- BiIn$_{2}$Se$_{4}$ in P4/nnc, no. 126: r2SCAN+rVV10 shortest In–Se distance 2.60 Å, shortest Bi–Se distance 2.96 Å
- wolframite-type ZnWO$_{4}$, hydrogen in an interstitial position (H$_\text{i}$), in the growth that favours it most: r2SCAN with HSE06 band edges (remark: further charges may be stable) E$_{f}$(q = +1, E$_{F}$ = E$_{VBM}$) -2.45 eV, E$_{f}$(q = 0, E$_{F}$ = E$_{VBM}$) 1.47 eV, E$_{f}$(q = -1, E$_{F}$ = E$_{VBM}$) 6.66 eV
- Na$_{4}$AgF$_{5}$ in Immm, no. 71, oxygen atom occupying a fluorine lattice site (O$_\text{F}$), site 2d at 0.5 0 0.5: r2SCAN with HSE06 band edges (remark: further charges may be stable) (−1/0) acceptor level above the valence band 2.33 eV, (−1/0) acceptor level below the conduction band 1.35 eV
- ordered AlSb$_{0.5}$As$_{0.5}$ in P$\bar{4}$m2, no. 115, arsenic-site vacancy (V$_\text{As}$), in the growth that favours it most: r2SCAN+rVV10 with HSE06 band edges (remark: further charges may be stable) E$_{f}$(q = +2, E$_{F}$ = E$_{VBM}$) 2.97 eV, E$_{f}$(q = +1, E$_{F}$ = E$_{VBM}$) 2.34 eV, E$_{f}$(q = 0, E$_{F}$ = E$_{VBM}$) 3.04 eV, E$_{f}$(q = -1, E$_{F}$ = E$_{VBM}$) 3.56 eV, E$_{f}$(q = -2, E$_{F}$ = E$_{VBM}$) 5.11 eV
- CuNbO$_{3}$ in C2/m, no. 12, neutral oxygen-site vacancy (V$_\text{O}$), site 4i at 0.32 0 0.98, O-rich: r2SCAN defect formation energy (no ionic relaxation) 5.97 eV, change in net magnetic moment 0.0 μB
- Ta$_{1.476}$V$_{0.524}$C in P$\bar{3}$m1, no. 164, random-alloy phase: r2SCAN E$_{f}$ -0.62 eV atom⁻¹
- Na14Cd2O9 in P-3, O vacancy, site 1a at 0 0 0, in the growth that favours it most: r2SCAN with HSE06 band edges (remark: further charges may be stable) E$_{f}$(q = +2, E$_{F}$ = E$_{VBM}$) -2.11 eV, E$_{f}$(q = +1, E$_{F}$ = E$_{VBM}$) -0.61 eV, E$_{f}$(q = 0, E$_{F}$ = E$_{VBM}$) 1.90 eV
- ZrMoGe in Pnma, (210) surface, ending in Ge over Zr: r2SCAN workfunction 4.31 eV